Calculated properties

Rb2HgAuCl6 in C2/m
functional: r²SCAN+rVV10
electron density of states mass: 4.6 m_e
effective density of conduction states at 300 K: 2.5e+20 per cm³
distance to the next conduction band of its spin: 1.50 eV
hole mass: 2.7 m_e
hole density of states mass: 5.3 m_e
effective density of valence states at 300 K: 3.1e+20 per cm³

RbMnP in P4/nmm
functional: r²SCAN+rVV10
electron density of states mass: 3.6 m_e
effective density of conduction states at 300 K: 1.7e+20 per cm³
distance to the next conduction band of its spin: 0.00 eV
hole mass: 0.85 m_e
hole density of states mass: 3.0 m_e
effective density of valence states at 300 K: 1.3e+20 per cm³